Computed values

[DFT-r2SCAN] 4H-SiC, migration of the aluminum interstitial, path: the lowest for long-range travel within one plane, charge +3 (remark: not checked against measurements): diffusion barrier at -1.5% volume change under isotropic (hydrostatic) strain = 2.486 eV, diffusion barrier at +1.5% volume change under isotropic (hydrostatic) strain = 2.424 eV, hopping barrier for (001) biaxial strain of -2% = 2.301 eV, hopping barrier for (001) biaxial strain of +2% = 2.580 eV, diffusion barrier for the most favourable orientation under uniaxial [100] loading, strain -1% = 2.390 eV, diffusion barrier for the most favourable orientation under uniaxial [100] loading, strain +1% = 2.449 eV
[DFT-r2SCAN] beta-Ga2O3 [C2/m], F migration by the interstitial mechanism, path: the lowest for long-range travel along one line, charge -1 (remark: not checked against measurements): diffusion barrier at -1.5% volume change under isotropic (hydrostatic) strain = 0.475 eV, diffusion barrier at +1.5% volume change under isotropic (hydrostatic) strain = 0.544 eV, hopping barrier for (001) biaxial strain of -2% = 0.479 eV, hopping barrier for (001) biaxial strain of +2% = 0.575 eV, migration barrier E_m, uniaxially stressed along [100] to -1% strain = 0.445 eV, migration barrier E_m, uniaxially stressed along [100] to +1% strain = 0.573 eV
[DFT-r2SCAN] HfO2 [Pca21], N migration by the vacancy mechanism, path: the lowest for long-range travel along one line, on O's site, paired with a vacancy of O, charge -1 (remark: a change of spin could lower the barrier; a rival form or path lies close; not checked against measurements): diffusion barrier at -1.5% volume change under isotropic (hydrostatic) strain = 2.763 eV, diffusion barrier at +1.5% volume change under isotropic (hydrostatic) strain = 2.651 eV, hopping barrier for (001) biaxial strain of -2% = 2.603 eV, hopping barrier for (001) biaxial strain of +2% = 2.777 eV, migration barrier E_m, uniaxially stressed along [100] to -1% strain = 2.686 eV, migration barrier E_m, uniaxially stressed along [100] to +1% strain = 2.731 eV
[DFT-r2SCAN] beta-Si3N4, migration of the platinum interstitial, path: the lowest for long-range travel along one line, charge 0 (remark: not checked against measurements): diffusion barrier at -1.5% volume change under isotropic (hydrostatic) strain = 0.504 eV, diffusion barrier at +1.5% volume change under isotropic (hydrostatic) strain = 0.513 eV, hopping barrier for (001) biaxial strain of -2% = 0.551 eV, hopping barrier for (001) biaxial strain of +2% = 0.455 eV, diffusion barrier for the most favourable orientation under uniaxial [100] loading, strain -1% = 0.443 eV, diffusion barrier for the most favourable orientation under uniaxial [100] loading, strain +1% = 0.414 eV